Calculated properties

- InGa$_5$NSb$_5$ (#25): HSE06 computed band gap 0.00 eV
- wurtzite magnesium oxide, +3.6% shear strain between [1-100] and [0001]: GW (G0W0@PBE) computed band gap 5.48 eV; vs lab value: unstrained MgO (Fm-3m): band gap = 8.0 eV (probably optical gap)